Compound  Space group  Case  Functional  Remark  Density of states within about 0.2 eV of the Fermi energy [states/eV per atom]
(100) tetragonal SrCu₂Sb₂ surface  P4/nmm  d_slab = 11.3 Å  DFT-LDA  -  0.315
(110) tetragonal RuRhAl₂ surface  P4/mmm  d_slab = 8.5 Å  GGA-PBE  -  0.688
IrCoSi4  R-3m  -  GGA-PBEsol  -  0.337
Bi  -  slab model of the (112̄0) surface, ~12 Å thick  GGA-PBE  doubtful  0.133